First-principles data

magnesium cadmium zinc selenide (MgCd2Zn3Se6) (space group No. 157) (+2.4% uniaxial strain along [1-100]) was studied in DFT (LDA), where its volume per atom equals 24.1 Å^3/atom.
zirconium titanium germanide (ZrTi9Ge6) (space group No. 38) (-0.8% biaxial strain in the (010) plane) was studied in PET-OMat-S (machine-learned potential), where its volume per atom equals 16.4 Å^3/atom.
Within PET-OMat-S (machine-learned potential), the Ta-W-Mo compound Ta3WMo3 (space group No. 160) (-1.5% biaxial strain in the (0001) plane) is found to have a volume per atom of 16.5 Å^3/atom.
Within DFT-PBEsol, SnGe3O8 (space group No. 5) is found to have a volume per atom of 15.2 Å^3/atom.
Within DFT-PBEsol, Au5Cl4Br (space group No. 139) is found to have a volume per atom of 22.2 Å^3/atom.
gallium aluminum nitride (Ga2AlN3) (space group No. 9) was studied in DFT-PBE, where its volume per atom equals 11.4 Å^3/atom.
Within CHGNet 0.3.0 (machine-learned potential), Ge2STe (space group No. 123) is found to have a volume per atom of 24.0 Å^3/atom.
Within DFT-PBEsol, the Hf-Ag compound HfAg (space group No. 129) is found to have a volume per atom of 18.7 Å^3/atom.
Within DFT-PBE, TiSi (space group Cmmm) is found to have a volume per atom of 14.6 Å^3/atom.
Within DFT-PBE, the Hf-Zr-In compound Hf3Zr4In (space group No. 25) is found to have a volume per atom of 22.8 Å^3/atom.
Within rev-vdW-DF2, Pb2AsI (space group Amm2) (at 3 GPa) is found to have a volume per atom of 30.1 Å^3/atom.
Within rev-vdW-DF2, Ge2BiSbSe5 (space group R3m) is found to have a volume per atom of 26.2 Å^3/atom.
Within PBE+D3(BJ), SnSiSe4 (space group No. 164) is found to have a volume per atom of 23.2 Å^3/atom.
lanthanum titanium cobalt oxide (La2TiCoO6) (space group No. 225) was studied in PET-OMat-S (machine-learned potential), where its volume per atom equals 12.1 Å^3/atom.
Within DFT-PBE, hafnium zirconium nickel silicide (Hf2ZrNi3Si3) (space group No. 11) is found to have a volume per atom of 14.8 Å^3/atom.
Within DFT-PBEsol, the Ni-Cu compound NiCu (space group No. 51) is found to have a volume per atom of 10.8 Å^3/atom.